the C2Ga2TaTi3(11-20) surface in P3m1, no. 156 (6.1 Å thick film) was studied in r2SCAN meta-GGA, where its surface energy equals 2.6 J/m2.
Within WC, B2C6La in P6/mmm, no. 191 is found to have a formation energy per atom of -0.2 eV atom⁻¹.
Within HSE06+D3, an atomically thin sheet of CaF12Sb2 in P-1, no. 2 (1-layer) is found to have a theoretical smallest direct gap of 7.611 eV.
Within PET-OMat-S (machine-learned potential), Pt2NiCu5 in R3m is found to have a formation energy per atom of 0.0 eV atom⁻¹.
Within DFT (PBEsol), a neutral In-site vacancy (V_In) (site 3 of 7) in As4In7PSb2 in R3m, no. 160 (42-atom supercell, elemental reference states) (remark: doubtful: it relaxed to a cell whose proportions differ from the given one's by over 8%) is found to have an energy of formation of 1.4 eV.
Within DFT (PBEsol), Ba4GeTeBr2 in P2/m is found to have a G_H of 12.85 GPa, a VRH Young's modulus of 32.38 GPa, a ν_H of 0.260, a longitudinal sound speed in the polycrystalline material of 2.855 km/s, a transverse acoustic velocity v_T in polycrystalline form of 1.626 km/s and a Debye temperature derived from elastic moduli of 158.9 K.
Within PET-OMat-S (machine-learned potential), B4Co2Ta in Immm, no. 71 is found to have a formation energy per atom of -0.5 eV atom⁻¹.
A Pt substitutional on Au (Pt_Au) (site 1 of 2) in Au3Pd12Sb in P4/mmm, no. 123 (1 of 6 replaced) was studied in vdW-DF2 (remark: doubtful: it includes the strain energy of another functional's geometry), where its energy of substitution equals 0.2 eV.
Within PBEsol+DMFT, the (10-10) surface of ScRuIn in P-62m (4.4 Å film) is found to have a max. long-lived d moment (PM state) of 0.087 Bohr magnetons, a maximum instantaneous local moment of a d shell of 1.467 Bohr magnetons and a QP mass enhancement of 1.088.
the BaIn2Ir(11-20) surface in R3m, no. 160 (9.3 Å thick film) was studied in HSEsol, where its electronic density of states near the Fermi level (within about 0.2 eV) equals 0.664 states/eV per atom.
Within WC, the CoMgSc2(110) surface in P4/mmm, no. 123 (6.6 Å thick film) (remark: doubtful: it includes the strain energy of another functional's geometry) is found to have a surface energy of 1.4 J/m2.
A neutral Pt-site vacancy (V_Pt) (site 2 of 4) in Ga2Pt9Y in P4/mmm, no. 123 (24-atom supercell, elemental reference states) was studied in PET-OMAD-S (machine-learned potential), where its energy of formation equals 1.1 eV.
A Sn substitutional on P (Sn_P) in AlGa3P4 in I-42m, no. 121 (1 of 16 replaced) was studied in PET-MAD-S 1.6 (machine-learned potential), where its energy of substitution equals 2.7 eV.
Within r2SCAN+rVV10, an atomically thin sheet of MnS6Te2 in C2/m, no. 12 (1-layer) is found to have a net magnetization of 0.3 μB/atom.
the Au2BaGaSi(100) surface in P4/nmm, no. 129 (9.1 Å thick film) was studied in r2SCAN+SOC (remark: doubtful), where its electronic density of states near the Fermi level (within about 0.2 eV) equals 0.517 states/eV per atom.
Within MS2, a neutral O-site vacancy (V_O) in scheelite-type CaO4Se (24-atom supercell, elemental reference states) (remark: doubtful: it includes the strain energy of another functional's geometry) is found to have an energy of formation of 1.2 eV.
the Cs2Ge2Hg3S8(110) surface in P-1, no. 2 (8.0 Å thick film) was studied in HSEsol, where its EA equals 3.4 eV.
SSeSn in C2/m, no. 12 was studied in mTASK, where its theoretical smallest direct gap equals 1.924 eV.
A Sr substitutional on In (Sr_In) in blue gold (AuIn2) (1 of 16 replaced) was studied in HSE06 hybrid DFT, where its electronic density of states near the Fermi level (within about 0.4 eV) equals 0.299 states/eV per atom.
Within HISS+SOC, the (11-20) surface of MgBeZnTe3 in P3m1 (4.2 Å film) is found to have an EA of 3.2 eV.
I substituting for S in In5Te2Se2S in R3m (1 in 4) was studied in OFR2, where its electronic density of states near the Fermi level (within about 0.4 eV) equals 0.378 states/eV per atom.
Within HSEsol, a sheet of WMoSTe3 in P21/m (2 layers) is found to have an EA of 3.5 eV.
Ba2PdAg3Ga4 in P-4m2 was studied in HSE06 hybrid DFT, where its electronic density of states near the Fermi level (within about 0.4 eV) equals 0.479 states/eV per atom.
Within DFT-LDA, zinc-blende BiGa is found to have an electronic density of states near the Fermi level (within about 0.4 eV) of 0.124 states/eV per atom.
Within r2SCAN meta-GGA, a Br substitutional on Te (Br_Te) (3-fold site) in Sn2Te3 in R-3m, no. 166 (1 of 21 replaced) (remark: doubtful: it includes the strain energy of another functional's geometry) is found to have an energy of substitution of -0.8 eV.
Within DFT (PBEsol), BaCrS3 in P6_3/mmc, no. 194 (remark: without LO-TO splitting) is found to have a highest Γ-point phonon frequency of 363 cm⁻¹.
Within DFT-LDA, SiTaTi in P31m, no. 157 is found to have an electronic density of states near the Fermi level (within about 0.4 eV) of 0.788 states/eV per atom.
A Cu substitutional on Ni (Cu_Ni) in Mo4Ni3 in P6/mmm, no. 191 (16.7% Cu-doped) was studied in HSE06 hybrid DFT (remark: doubtful: the cells may differ in a second way, such as a distortion that only some of them made, so their differences needn't come from the stated change), where its electronic density of states near the Fermi level (within about 0.4 eV) equals 0.706 states/eV per atom.
Within DFT (PBEsol), Pd3Se4 in C2/m, no. 12 is found to have a formation energy per atom of -0.3 eV atom⁻¹.
Within r2SCAN+rVV10, the AlNiRhY2(100) surface in Imm2, no. 44 (4.1 Å thick film) is found to have a WF of 3.3 eV.
Au13Cu2 in P-1, no. 2 was studied in WC (remark: doubtful), where its electronic density of states near the Fermi level (within about 0.4 eV) equals 0.257 states/eV per atom.
Ag2BaPd in R-3m, no. 166 was studied in DFT (PBEsol), where its Debye temperature derived from elastic moduli equals 177.9 K.